DFT results

InGaZnO<sub>4</sub> in the amorphous phase, O atom (bonded to 1 Ga and 2 Zn at 1.81 to 2.00 Å), pristine structure from quench run 7 by HSE06 on r²SCAN geometries (remark: such values missed their lab check; a learned potential made the glass) => quadrupole coupling C_Q of ¹⁷O 4.48 MHz